Computed values

## Zr2Ti2Hg (space group Cmmm)
r2SCAN results
incompressibility: 103 GPa

## ordered Ba0.5Sr0.5Sc2O4 (space group #162)
rigid-ion Morse (force field) results
incompressibility: 76 GPa

## α-cristobalite germanium dioxide, [110] axis strained by -2.4%, remaining dimensions unchanged
r2SCAN results
hole conductivity effective mass (directional harmonic mean): 2.590 mₑ
ΔE vs. the undeformed cell: 1.006 meV/atom
σ (uniaxial, tension positive): -0.910 GPa

## AlBiS (space group Cmc21)
OFR2 results
D(E) averaged from about 0.2 eV below to about 0.2 eV above EF: 0.141 states/eV per atom

## Mn5Ga2Ge (space group #119), -2% equibiaxial strain in (001)
PBEsol results
remark: not the ground state
a-axis lattice constant: 3.639 angstrom
cell parameter along the c axis: 14.52 angstrom
calculated density: 8.405 g/cm³
average nearest-neighbor distance: 2.554 angstrom
minimum distance from Mn to its nearest neighbors: 2.540 angstrom
longest Mn–neighbour distance in the first coordination sphere: 2.606 angstrom

## Cs2LiYI6 (space group #225), -1% axial strain in the [110] direction
PBEsol results
calculated bandgap energy: 2.87 eV

## Nb7Ti (space group #139)
HSE06 results
lowest optical phonon frequency at Γ (imaginary shown as negative): 102.7 cm⁻¹

## TaCrIrNi (space group #47)
vdW-DF-C09 results
calculated bandgap energy: 0.00 eV